Calculated properties

formula & symmetry & functional & remark & calculated density [g/cm3] \\
\hline
Sr2Pt3GaGe4 & P-4m2 & DFT (r2SCAN) & - & 9.35 \\
Ag2InSbSe4 & I-4m2 & DFT (r2SCAN) & - & 6.90 \\
CoRh5 & P-3m1 & DFT (r2SCAN) & - & 11.9 \\
BIn2Pt6 & Fm-3m & DFT (r2SCAN) & elastically unstable & 16.8 \\
O7Rh2Sr2 & Fd-3m & DFT (r2SCAN) & - & 5.76 \\
CoLa2 & C2/m & r2SCAN+rVV10 & elastically unstable & 6.72 \\
CaAg2(CO3)2 & R-3 & DFT (r2SCAN) & elastically unstable & 4.54 \\
La3MoO7 & Cmcm & r2SCAN+U & - & 6.26 \\